Relaxed structures from a DFT study of perovskite SrZrO3 with 1 Mg for Zr and 2 Ta for Zr in 8 formula units; lowest arrangement found, stress-free

They can include metastable forms, forms that only their symmetry keeps from distorting, and reference structures, such as a clean host or a free molecule. Many lattices were held, and may come from another functional. Learned potentials proposed many of the starting structures, and made any amorphous part.

A crystal, started in the perovskite structure (MgSr8Ta2Zr5O24), relaxed in PBEsol with the lattice free:
{"group": "P-1", "cell": {"a": 8.095, "b": 8.102, "c": 8.118, "alpha": 89.91, "beta": 89.69, "gamma": 89.96}, "sites": [["Mg", "1e", 0.5, 0.5, 0], ["O", "2i", 0.0283, 0.5483, 0.7478], ["O", "2i", 0.0292, 0.749, 0.4425], ["O", "2i", 0.0376, 0.9513, 0.7509], ["O", "2i", 0.0394, 0.2479, 0.9616], ["O", "2i", 0.2503, 0.5306, 0.0276], ["O", "2i", 0.2525, 0.0458, 0.4647], ["O", "2i", 0.257, 0.4596, 0.4726], ["O", "2i", 0.257, 0.9691, 0.0368], ["O", "2i", 0.455, 0.744, 0.5166], ["O", "2i", 0.4638, 0.0245, 0.7556], ["O", "2i", 0.4738, 0.4769, 0.739], ["O", "2i", 0.4757, 0.2391, 0.0259], ["Sr", "2i", 0.2399, 0.2576, 0.2292], ["Sr", "2i", 0.2468, 0.2561, 0.7396], ["Sr", "2i", 0.2691, 0.7386, 0.7757], ["Sr", "2i", 0.2697, 0.7384, 0.2475], ["Ta", "1d", 0.5, 0, 0], ["Ta", "1h", 0.5, 0.5, 0.5], ["Zr", "1a", 0, 0, 0], ["Zr", "1b", 0, 0, 0.5], ["Zr", "1c", 0, 0.5, 0], ["Zr", "1f", 0.5, 0, 0.5], ["Zr", "1g", 0, 0.5, 0.5]]}

A crystal, started in the perovskite structure (MgSr8Ta2Zr5O24), relaxed in r2SCAN+rVV10 with the lattice free:
{"group": "P-1", "cell": {"a": 8.109, "b": 8.116, "c": 8.128, "alpha": 89.95, "beta": 89.87, "gamma": 89.98}, "sites": [["Mg", "1e", 0.5, 0.5, 0], ["O", "2i", 0.0237, 0.5489, 0.7479], ["O", "2i", 0.0301, 0.7489, 0.4434], ["O", "2i", 0.0336, 0.248, 0.9589], ["O", "2i", 0.0377, 0.9514, 0.751], ["O", "2i", 0.2513, 0.5263, 0.0231], ["O", "2i", 0.2527, 0.0454, 0.4648], ["O", "2i", 0.2574, 0.4597, 0.4775], ["O", "2i", 0.2575, 0.9734, 0.0372], ["O", "2i", 0.4561, 0.7437, 0.5133], ["O", "2i", 0.4635, 0.0197, 0.756], ["O", "2i", 0.4782, 0.2394, 0.0202], ["O", "2i", 0.4787, 0.4815, 0.7394], ["Sr", "2i", 0.2439, 0.2586, 0.23], ["Sr", "2i", 0.2493, 0.2568, 0.7431], ["Sr", "2i", 0.2676, 0.738, 0.2446], ["Sr", "2i", 0.268, 0.7382, 0.7729], ["Ta", "1d", 0.5, 0, 0], ["Ta", "1h", 0.5, 0.5, 0.5], ["Zr", "1a", 0, 0, 0], ["Zr", "1b", 0, 0, 0.5], ["Zr", "1c", 0, 0.5, 0], ["Zr", "1f", 0.5, 0, 0.5], ["Zr", "1g", 0, 0.5, 0.5]]}

A crystal, started in the perovskite structure (MgSr8Ta2Zr5O24), relaxed in LDA with the lattice free:
{"group": "P-1", "cell": {"a": 8.025, "b": 8.03, "c": 8.047, "alpha": 89.91, "beta": 89.67, "gamma": 89.97}, "sites": [["Mg", "1e", 0.5, 0.5, 0], ["O", "2i", 0.0293, 0.5503, 0.7478], ["O", "2i", 0.0301, 0.7491, 0.4398], ["O", "2i", 0.0396, 0.9494, 0.7508], ["O", "2i", 0.0406, 0.2481, 0.9603], ["O", "2i", 0.251, 0.531, 0.0284], ["O", "2i", 0.2524, 0.0484, 0.4631], ["O", "2i", 0.2569, 0.9688, 0.0389], ["O", "2i", 0.2569, 0.4574, 0.4719], ["O", "2i", 0.4525, 0.7441, 0.5164], ["O", "2i", 0.4618, 0.0245, 0.7556], ["O", "2i", 0.4731, 0.4767, 0.74], ["O", "2i", 0.4755, 0.2401, 0.0257], ["Sr", "2i", 0.2391, 0.2579, 0.2278], ["Sr", "2i", 0.2465, 0.256, 0.7384], ["Sr", "2i", 0.2705, 0.7384, 0.7767], ["Sr", "2i", 0.2711, 0.7383, 0.2475], ["Ta", "1d", 0.5, 0, 0], ["Ta", "1h", 0.5, 0.5, 0.5], ["Zr", "1a", 0, 0, 0], ["Zr", "1b", 0, 0, 0.5], ["Zr", "1c", 0, 0.5, 0], ["Zr", "1f", 0.5, 0, 0.5], ["Zr", "1g", 0, 0.5, 0.5]]}
